First-principles data

revTPSS run on ordered CdS0.25Se0.5Te0.25 (space group R3m), neutral cadmium-site vacancy (next to 3 S and 1 Se), 32-atom simulation cell, with respect to the elemental phases (remark: doubtful: it includes the strain energy of another functional's geometry) finished: E_f = 3.01 eV
hybrid DFT (HSE06) run on Pb7Se3Te4 (space group Cm), neutral Te-on-Pb antisite (site 7 of 7), 42-atom cell, from the pure elements (remark: doubtful: it includes the strain energy of another functional's geometry) finished: E_f = 2.28 eV
DFT (PBEsol) run on Cu8In3Sn (space group P3m1), neutral indium-site vacancy (next to 12 Cu, 1 In and 3 Sn), 36-atom simulation cell, with respect to the elemental phases finished: E_f = 0.37 eV
hybrid DFT (HSE06) run on PdAu14In (space group Amm2), neutral antisite palladium on the gold sublattice (site 3 of 7), 32-atom simulation cell, with respect to the elemental phases (remark: doubtful: it includes the strain energy of another functional's geometry) finished: E_f = -0.40 eV
PET-OMat-S (machine-learned potential) run on W2CrSe4Te2 (space group P3m1), neutral chromium-site vacancy, 36-atom simulation cell, with respect to the elemental phases (remark: doubtful: it includes the strain energy of another functional's geometry) finished: E_f = 1.45 eV
hybrid DFT (HSE06) run on SrPd4In (space group F-43m), neutral antisite palladium on the indium sublattice, 24-atom simulation cell, with respect to the elemental phases (remark: doubtful: it includes the strain energy of another functional's geometry) finished: E_f = 1.36 eV
vdW-DF3-opt2 run on zinc telluride (space group P-3m1), neutral antisite zinc on the tellurium sublattice, 36-atom simulation cell, Zn-rich chemical potentials (remark: doubtful: it includes the strain energy of another functional's geometry) finished: E_f = 2.04 eV
DFT (PBEsol) run on Ga3AlAs4 (space group P3m1), neutral Ga vacancy (site 1 of 6), 48-atom cell, from the pure elements (remark: doubtful) finished: E_f = 3.25 eV